Calculated properties

Calculations on trigonal HfV2S4Se2 (P-3m1, #164) with LDA yield a density of states within about 0.2 eV of the Fermi level of 0.536 states/eV per atom, a spin polarisation near the Fermi level of 6.13 % and a largest spin moment on one atom of 0.549 μB.
With PBEsol, we obtain for monoclinic Ge5Si (P2_1, #4) a longitudinal speed of sound in a polycrystal of 4.872 km/s, a transverse speed of sound in a polycrystal of 3.011 km/s and an elastic Debye temperature of 364.5 K.
Calculations on cubic Ca3Zn (Pm-3m, #221) with HSE06 (remark: doubtful) yield a mean Fermi velocity of 3.809 10⁵ m/s.
With WC, we obtain for cinnabar-type CdTe (P3121) (+0.5% uniaxial strain along [1-100]) a computed band gap of 0.00 eV. In experiments on unstrained CdTe (phase not stated), the band gap is 1.5 eV (rounded value).
Calculations on hexagonal Zr3Rh2In3 (P-62m, #189) with HSE12s yield a density of states within about 0.2 eV of the Fermi level of 0.346 states/eV per atom.
With HSE06+D3, we obtain for monoclinic BiSCl (P2_1/m, #11) a density of 5.253 g/cm³, a mean distance to the nearest neighbour of 2.701 Å, a lattice constant a of 5.959 Å, a lattice constant b of 4.049 Å, a lattice constant c of 7.246 Å and a β of the conventional cell of 90.68 °. When BiSCl (Pnma) is measured, the density is 6.04 g/cm³ (298 K, X-ray).
With PBEsol, we obtain for cubic Sc4PS3 (Pm-3m, #221) a bulk modulus of 110 GPa.
Calculations on Li2BaSe2 (I4/mmm) with PBEsol+D3 yield a computed band gap of 1.54 eV.
With r2SCAN, we obtain for L12 TiIr3 (Pm-3m, #221) a resistivity at 300 K of 12.8 μΩ cm.
Calculations on orthorhombic Cu2SiS3 (Cmc2_1, #36) (-2% biaxial strain in the (001) plane) with HSE06 yield a computed band gap of 2.34 eV. As measured, unstrained Cu2SiS3 (phase not stated) has a band gap of 2.56 eV.
With r2SCANh, we obtain for delafossite AgAlO2 (R-3m, #166) (+3% shear strain between [0001] and [11-20]) a computed smallest direct gap of 4.089 eV.
With HISS, we obtain for CuAuZnGeS4 (I-4) an electron effective mass of 0.20 m_e.
With r2SCAN, we obtain for hexagonal TiSiC2 (P6_3mc, #186) a density of 3.549 g/cm³, a mean distance to the nearest neighbour of 1.916 Å, a lattice constant a of 3.228 Å, a lattice constant c of 10.37 Å and a mean distance from the Ti site to its 4 nearest neighbours of 2.012 Å.
Calculations on hexagonal TiNiAs (P6_3/mmc, #194) with HSE06 yield a density of states within about 0.2 eV of the Fermi level of 0.304 states/eV per atom.
Calculations on MgZn3S2Se2 (C2) with HSE06 (remark: doubtful: it includes the strain energy of another functional's geometry) yield an energy of mixing from Mg2SSe and Zn2SSe in the I-42d structure of 6.231 meV/atom.
With SevenNet-l3i5 (machine-learned potential), we obtain for K2NiF4-type Sr2MnO4 (+2.4% biaxial strain in the (100) plane) (remark: not the ground state) a lowest optical phonon at the zone centre (negative if imaginary) of 103.4 cm⁻¹.
Calculations on cubic TiOsTl2 (F-43m, #216) with BEEF-vdW yield a lowest optical phonon at the zone centre (negative if imaginary) of 27.99 cm⁻¹.
Calculations on trigonal Ge3Ga3Sb3SeS2 (P31m, #157) (+1% uniaxial strain along [11-20]) with HSE06+D3(BJ) yield a computed smallest direct gap of 0.696 eV, an energy relative to the unstrained cell of 0.664 meV/atom and a uniaxial stress, positive in tension of 0.844 GPa.
With HSE06, we obtain for NbWS4 (C2/m) a computed band gap of 0.00 eV.
With r2SCAN, we obtain for In2C3N6 (C2/m) a volume of 11.6 Å³/atom.
Calculations on GeTe2 (Fdd2) with WC yield a volume of 34.9 Å³/atom.
With PBEsol, we obtain for orthorhombic W2FeB2 (Immm, #71) a density of 14.59 g/cm³, a mean distance to the nearest neighbour of 2.096 Å, a lattice constant a of 3.145 Å, a lattice constant b of 4.551 Å, a lattice constant c of 7.080 Å and a mean distance from the Fe site to its 4 nearest neighbours of 2.064 Å.
Calculations on tetragonal NdRuSi3 (I4mm, #107) with r2SCAN yield a magnetic moment of 0.64 μB/atom.
Calculations on InAl4Sb2P3 (Cm) with r2SCAN yield a density of 3.756 g/cm³, a mean distance to the nearest neighbour of 2.445 Å, a lattice constant a of 13.69 Å, a lattice constant b of 4.126 Å, a lattice constant c of 10.04 Å and a β of the conventional cell of 119.3 °.